Computed values

Within r2SCAN+rVV10, layered hexagonal Al₀.₇₅Sc₀.₂₅N, held flat, with Hf substituted on 6.25% of cation sites and 2.08% of cation sites left vacant for charge compensation (cell and ions relaxed to zero stress, single Al₃₂Sc₁₂Hf₃N₄₈ SQS cell) (remark: not checked against measurements) is found to have an energy referenced to the wurtzite polymorph of 81.1 meV per formula unit.
Within DFT (PBEsol), sphalerite-structure AlN:Sc (50 at.% of cations) (cell and ions relaxed to zero stress, single Al₂₄Sc₂₄N₄₈ SQS cell) (remark: not checked against measurements) is found to have an energy referenced to the wurtzite polymorph of 41.2 meV per formula unit.
sphalerite-structure AlN:Cr (16.7 at.% of cations) (cell and ions relaxed to zero stress, single Al₄₀Cr₈N₄₈ SQS cell) was studied in DFT-LDA (remark: not checked against measurements), where its energy referenced to the wurtzite polymorph equals -7.1 meV per formula unit.
sphalerite-structure Al₀.₆₇Sc₀.₃₃N:B (8.33 at.% of cations) (cell and ions relaxed to zero stress, single Al₂₈Sc₁₆B₄N₄₈ SQS cell) was studied in DFT-LDA (remark: not checked against measurements), where its energy referenced to the wurtzite polymorph equals 115.7 meV per formula unit.
NaCl-type AlN with Sc substituting 41.7% of the cations (cell and ions relaxed to zero stress, single Al₂₈Sc₂₀N₄₈ SQS cell) was studied in DFT (PBEsol) (remark: the same calculation in r2SCAN+rVV10 missed its lab check), where its energy referenced to the wurtzite polymorph equals -78.8 meV per formula unit.
Within r2SCAN meta-GGA, Al₀.₈₃Sc₀.₁₇N:In (12.5 cat%), layered hexagonal structure with the layers fixed flat (cell and ions relaxed to zero stress, single Al₃₄Sc₈In₆N₄₈ SQS cell) (remark: not checked against measurements) is found to have an energy referenced to the wurtzite polymorph of 204.3 meV per formula unit.
Within r2SCAN+rVV10, NaCl-type AlN with In substituting 16.7% of the cations (cell and ions relaxed to zero stress, single Al₄₀In₈N₄₈ SQS cell) (remark: this method missed its lab check) is found to have an energy referenced to the wurtzite polymorph of 451.5 meV per formula unit.
Within r2SCAN+rVV10, (Ca, Ti) co-doped layered hexagonal AlN with 8.33% Ca and 8.33% Ti on the cation sites, layers held flat (cell and ions relaxed to zero stress, single Al₄₀Ca₄Ti₄N₄₈ SQS cell) (remark: not checked against measurements) is found to have an energy referenced to the wurtzite polymorph of 179.9 meV per formula unit.
Within DFT (PBEsol), (Zn, Hf) co-doped layered hexagonal GaN with 25% Zn and 25% Hf on the cation sites, layers held flat (cell and ions relaxed to zero stress, single Ga₂₄Zn₁₂Hf₁₂N₄₈ SQS cell) (remark: not checked against measurements) is found to have an energy referenced to the wurtzite polymorph of 178.3 meV per formula unit.
layered hexagonal (held flat) Al0.83Sc0.17N with Y on 4.17% of the cation sites (stress-free, one quasi-random Al38Sc8Y2N48 cell) was studied in r2SCAN+rVV10 (remark: not checked against measurements), where its energy referenced to the wurtzite polymorph equals 160.3 meV per formula unit.
GaN constrained to the flat-layered hexagonal structure and containing 12.5% Be on a cation basis plus compensating V_N on 4.17% of the N sublattice (cell and ions relaxed to zero stress, single Ga₄₂Be₆N₄₆ SQS cell) was studied in DFT-LDA (remark: not checked against measurements), where its energy referenced to the wurtzite polymorph equals 444.2 meV per formula unit.
Within r2SCAN+rVV10, zinc blende AlN co-doped with 6.25% Zn and 2.08% Mo on the cation sites (cell and ions relaxed to zero stress, single Al₄₄Zn₃MoN₄₈ SQS cell) (remark: not checked against measurements) is found to have an energy referenced to the wurtzite polymorph of 28.7 meV per formula unit.
Within DFT-LDA, vacancy-compensated Ge-doped zinc-blende AlN (Ge on 18.8% and vacancies on 6.25% of cation sites) (cell and ions relaxed to zero stress, single Al₃₆Ge₉N₄₈ SQS cell) (remark: not checked against measurements) is found to have an energy referenced to the wurtzite polymorph of 54.0 meV per formula unit.
Within HSE06 on r2SCAN+rVV10 geometries, Al₀.₇₅Sc₀.₂₅N:Lu (8.33 cat%), layered hexagonal structure with the layers fixed flat (cell and ions relaxed to zero stress, single Al₃₂Sc₁₂Lu₄N₄₈ SQS cell) (remark: not checked against measurements) is found to have an energy referenced to the wurtzite polymorph of 107.9 meV per formula unit.
AlN in the sodium chloride structure with Mg occupying 8.33% of the cation positions and O occupying 8.33% of the anion positions (cell and ions relaxed to zero stress, single Al₄₄Mg₄N₄₄O₄ SQS cell) was studied in r2SCAN meta-GGA (remark: the same calculation in r2SCAN+rVV10 missed its lab check), where its energy referenced to the wurtzite polymorph equals 291.1 meV per formula unit.
Within HSE06 on r2SCAN+rVV10 geometries, AlN:Nd (33.3 cat%), layered hexagonal structure with the layers fixed flat (cell and ions relaxed to zero stress, single Al₃₂Nd₁₆N₄₈ SQS cell) (remark: not checked against measurements) is found to have an energy referenced to the wurtzite polymorph of 273.9 meV per formula unit.
Within r2SCAN meta-GGA, Mg-doped zincblende Al₀.₇₅Sc₀.₂₅N (6.25% cation substitution) with charge-compensating vacancies on 2.08% of the N sites (cell and ions relaxed to zero stress, single Al₃₃Sc₁₂Mg₃N₄₇ SQS cell) (remark: not checked against measurements) is found to have an energy referenced to the wurtzite polymorph of 122.7 meV per formula unit.
Within r2SCAN+rVV10, rock-salt GaN co-doped with 8.33 at.% Zn and 8.33 at.% Hf (cation basis) (cell and ions relaxed to zero stress, single Ga₄₀Zn₄Hf₄N₄₈ SQS cell) (remark: this method missed its lab check) is found to have an energy referenced to the wurtzite polymorph of 689.6 meV per formula unit.
Within DFT-LDA, rock salt Al0.67Sc0.33N with Ca on 2.08% of the cation sites and O on 2.08% of the anion sites (stress-free, one quasi-random Al31Sc16CaN47O cell) (remark: the same calculation in r2SCAN+rVV10 missed its lab check) is found to have an energy referenced to the wurtzite polymorph of 18.2 meV per formula unit.
Within r2SCAN+rVV10, rock salt AlN with Zr on 18.8% of the cation sites and compensating vacancies on 6.25% of the cation sites (stress-free, one quasi-random Al36Zr9N48 cell) (remark: this method missed its lab check) is found to have an energy referenced to the wurtzite polymorph of 178.4 meV per formula unit.
Within r2SCAN+rVV10, rock-salt GaN co-doped with 4.17 at.% Ca and 4.17 at.% Hf (cation basis) (cell and ions relaxed to zero stress, single Ga₄₄Ca₂Hf₂N₄₈ SQS cell) (remark: this method missed its lab check) is found to have an energy referenced to the wurtzite polymorph of 736.8 meV per formula unit.
Within DFT-LDA, sphalerite-structure Al₀.₇₅Sc₀.₂₅N:Gd (8.33 at.% of cations) (cell and ions relaxed to zero stress, single Al₃₂Sc₁₂Gd₄N₄₈ SQS cell) (remark: not checked against measurements) is found to have an energy referenced to the wurtzite polymorph of 111.4 meV per formula unit.
Within r2SCAN+rVV10, layered hexagonal (held flat) Al0.83Sc0.17N with Lu on 2.08% of the cation sites (stress-free, one quasi-random Al39Sc8LuN48 cell) (remark: not checked against measurements) is found to have an energy referenced to the wurtzite polymorph of 142.2 meV per formula unit.
Within r2SCAN+rVV10, sphalerite-structure AlN:B (2.08 at.% of cations) (cell and ions relaxed to zero stress, single Al₄₇BN₄₈ SQS cell) (remark: not checked against measurements) is found to have an energy referenced to the wurtzite polymorph of 47.0 meV per formula unit.
Within r2SCAN+rVV10, sphalerite-structure GaN:Dy (33.3 at.% of cations) (cell and ions relaxed to zero stress, single Ga₃₂Dy₁₆N₄₈ SQS cell) (remark: not checked against measurements) is found to have an energy referenced to the wurtzite polymorph of 67.1 meV per formula unit.
Within DFT (PBEsol), NaCl-type AlN with Gd substituting 4.17% of the cations (cell and ions relaxed to zero stress, single Al₄₆Gd₂N₄₈ SQS cell) (remark: the same calculation in r2SCAN+rVV10 missed its lab check) is found to have an energy referenced to the wurtzite polymorph of 258.3 meV per formula unit.
Within DFT (PBEsol), rock-salt GaN co-doped with 33.3 at.% Mg and 16.7 at.% Ta (cation basis) (cell and ions relaxed to zero stress, single Ga₂₄Mg₁₆Ta₈N₄₈ SQS cell) (remark: the same calculation in r2SCAN+rVV10 missed its lab check) is found to have an energy referenced to the wurtzite polymorph of 182.2 meV per formula unit.
NaCl-type GaN with Er substituting 33.3% of the cations (cell and ions relaxed to zero stress, single Ga₃₂Er₁₆N₄₈ SQS cell) was studied in HSE06 on r2SCAN+rVV10 geometries (remark: the same calculation in r2SCAN+rVV10 missed its lab check), where its energy referenced to the wurtzite polymorph equals 472.7 meV per formula unit.
layered hexagonal GaN, held flat, with Zr substituted on 6.25% of cation sites and 2.08% of cation sites left vacant for charge compensation (cell and ions relaxed to zero stress, single Ga₄₄Zr₃N₄₈ SQS cell) was studied in HSE06 on r2SCAN+rVV10 geometries (remark: not checked against measurements), where its energy referenced to the wurtzite polymorph equals 380.7 meV per formula unit.
(Zn, Ti) co-doped layered hexagonal Al₀.₆₇Sc₀.₃₃N with 4.17% Zn and 4.17% Ti on the cation sites, layers held flat (cell and ions relaxed to zero stress, single Al₂₈Sc₁₆Ti₂Zn₂N₄₈ SQS cell) was studied in DFT (PBEsol) (remark: not checked against measurements), where its energy referenced to the wurtzite polymorph equals 20.7 meV per formula unit.
Within r2SCAN+rVV10, zinc blende Zn0.67Mg0.33O with uncompensated vacancies on 6.25% of the O sites (stress-free, one quasi-random Zn32Mg16O45 cell) (remark: not checked against measurements) is found to have an energy referenced to the wurtzite polymorph of 28.7 meV per formula unit.
layered h-ZnO (constrained flat) with 25% Mg on the cation sublattice and the dopants successively filling adjacent c-planes (Zn₃₆Mg₁₂O₄₈ cell at its equilibrium lattice parameters) was studied in HSE06 on r2SCAN+rVV10 geometries (remark: not checked against measurements), where its energy referenced to the wurtzite polymorph equals 82.4 meV per formula unit.